Formula  Case  Theory  Remark  Result
a-Si$_3$N$_4$ with 4.3 NH$_2$/nm² and 4.3 NH/nm²  etch step (*N)3Si(OH) + H2O(g) + H2O(g) → (*N)2Si(OH)2 + *NH + H2O(g) (H2O breaking the Si-N back bond, with a second H2O as the proton's relay), attack on the 1.75 Å bond of the Si with pre-reaction bonds to O (1.65 Å) and N (1.74, 1.75, 1.77 Å), in a cell of 1.16 nm²  r²SCAN+rVV10  one patch of a glass that a learned potential made; one site of one small amorphous model; the surface is metastable, as it has a lower form  vibrational zero-point correction to ΔE‡ with respect to the pre-reaction adsorption complex -0.08 eV; zero-point vibrational energy (ZPVE) contribution to the transition state energy relative to isolated reactants 0.12 eV; vibrational zero-point term in the energy of co-adsorption of both unreacted molecules 0.20 eV
GaAs(111)A-2×2, otherwise clean  reaction AsH3(g) + Cl* → AsH2* + HCl(g) (exchange with a surface group; the molecule's H atom bonds to the surface group's Cl atom, and the rest of the molecule stays on the surface) at a surface Ga atom, neighbouring As site occupied by H, cell area 1.66 nm²  r²SCAN+rVV10  -  ΔE$_{ZPE}$ of the intrinsic activation barrier (adsorbed state → TS) -0.10 eV; zero-point vibrational energy (ZPVE) correction to the TS energy, relative to the separated reactants -0.05 eV; ΔZPE_ads before reaction 0.05 eV; ZPE(separated products) − ZPE(separated reactants) -0.03 eV
anatase TiO$_2$(001) hydroxylated to 4.7 terminal OH per nm²  etch step *Ti + *OH + HI(g) → *Ti-I + H2O(g) (HI turning OH into H2O), 1.28 nm² slab cell  r²SCAN+rVV10  the saddle covers only a later part of the step; the saddle may be that of another motion  change in activation energy on including zero-point energy, with the barrier taken from the path's initial configuration 0.02 eV; ZPE correction to E$_{TS}$ (referenced to separated reactants) 0.10 eV
Si$_{0.5}$Ge$_{0.5}$(100)-2×1 with one H saturating the dangling bond of each dimer atom  etch step (*Ge)(*Si)(*SiH)GeH + HF(g) → (*Ge)(*Si)GeHF + *SiH2 (HF breaking the Ge-Si dimer bond), initial Ge coordination: H 1.54, Si 2.40, Si 2.46, Ge 2.44 Å, 2.46 Å bond broken, cell area 1.22 nm²  r²SCAN+rVV10  one random arrangement of the alloy  vibrational zero-point correction to ΔE‡ with respect to the pre-reaction adsorption complex -0.07 eV; zero-point vibrational energy (ZPVE) contribution to the transition state energy relative to isolated reactants -0.03 eV; ZPE correction to E$_{ads}$ (before reaction) 0.05 eV; ZPE correction to ΔE$_{rxn}$ (product relative to separated reactants) 0.02 eV
α-cristobalite SiO2(101) with 4.9 single silanols per nm²  reaction O-Ni(C5H5)* + H2O → O-Ni(OH)* + CpH (co-reactant's ligand exchange; following O-H* + NiCp2 → O-Ni(C5H5)* + CpH; the grafted Ni is bonded to one O of the surface), 1.63 nm² cell  r²SCAN+rVV10  -  ΔE$_{ZPE}$ of the intrinsic activation barrier (adsorbed state → TS) -0.16 eV; zero-point vibrational energy (ZPVE) correction to the TS energy, relative to the separated reactants -0.04 eV; ΔZPE_ads before reaction 0.12 eV; ZPE(separated products) − ZPE(separated reactants) 0.04 eV
Ge(111):H (1 H per top Ge)  etch step (*Ge)3Ge(OCH3) + H2O(g) → (*Ge)2Ge(OCH3)(OH) + *GeH (H2O breaking the Ge-Ge back bond), A$_{cell}$ = 1.25 nm²  r²SCAN+rVV10  -  vibrational zero-point correction to ΔE‡ with respect to the pre-reaction adsorption complex -0.14 eV; zero-point vibrational energy (ZPVE) contribution to the transition state energy relative to isolated reactants -0.07 eV; ZPE correction to E$_{ads}$ (before reaction) 0.06 eV; ZPE correction to ΔE$_{rxn}$ (product relative to separated reactants) -0.01 eV
Si(111), with one Cl on each top Si atom  etch step (*Si)3SiCl + H(g) → (*Si)2SiHCl + *Si• (H• breaking the Si-Si back bond), 1.15 nm² cell  r²SCAN+rVV10  the saddle may be that of another motion  change in zero-point energy from the adsorbed state to the transition state 0.02 eV; ZPE correction to E$_{TS}$ (referenced to separated reactants) 0.05 eV
InN(000$\bar{1}$)-(2×2)-In_ad, clean surface  reaction SiH4(g) → SiH3* + H* (dissociative adsorption; SiH3 goes to the N rest atom and H to the In adatom) at an adatom and the nearest rest atom (bare In and bare N), in-plane supercell area 1.30 nm²  r²SCAN+rVV10  -  ΔE$_{ZPE}$ of the intrinsic activation barrier (adsorbed state → TS) -0.01 eV; zero-point vibrational energy (ZPVE) correction to the TS energy, relative to the separated reactants -0.02 eV; ΔZPE_ads before reaction -0.01 eV; ZPE(product) − ZPE(separated reactants) 0.04 eV
otherwise uncovered (10$\bar{1}$0) surface of AlN  reaction H2(g) + C2H5* → H* + C2H6(g) (exchange with a surface group; the molecule's H atom bonds to the surface group's C atom, and the rest of the molecule stays on the surface) at a surface Al atom, neighbouring N site occupied by H, cell area 1.23 nm²  r²SCAN+rVV10  -  ΔE$_{ZPE}$ of the intrinsic activation barrier (adsorbed state → TS) -0.01 eV; zero-point vibrational energy (ZPVE) correction to the TS energy, relative to the separated reactants 0.12 eV; ΔZPE_ads before reaction 0.13 eV; ZPE(separated products) − ZPE(separated reactants) 0.19 eV
otherwise H-covered 3C-SiC(001)-2×1  reaction GeH4(g) → GeH3* + H* (dissociative adsorption) at the two atoms of one dimer (bare Si and bare Si), in-plane supercell area 1.52 nm²  r²SCAN+rVV10  -  ΔE$_{ZPE}$ of the intrinsic activation barrier (adsorbed state → TS) -0.03 eV; zero-point vibrational energy (ZPVE) correction to the TS energy, relative to the separated reactants 0.02 eV; ΔZPE_ads before reaction 0.06 eV; ZPE(product) − ZPE(separated reactants) 0.10 eV